Calculated properties

an O vacancy with added 2 F near the interface of amorphous Al2O3 on amorphous In3GaZn2O8, 5.2 Å into the amorphous Al2O3 from interface 1
functional: DFT-HSE06
remark: one site in one model; a nearby site is lower; a lower state of another sort isn't counted; a lower structure may be missing; not checked against measurements
BE (positive if bound) vs. 2 separate interstitial F 4.8 Å into a-Al₂O₃, E_F set at the a-In₃GaZn₂O₈ VBM: 2.58 eV
E_b (positive = bound) vs. 2 isolated interstitial F atoms 4.8 Å into a-Al₂O₃, E_F at midgap of a-In₃GaZn₂O₈: 2.58 eV
binding energy (positive if bound) relative to 2 separate atoms of interstitial F 4.8 Å into the amorphous Al₂O₃, Fermi level at the CBM of amorphous In₃GaZn₂O₈: 2.58 eV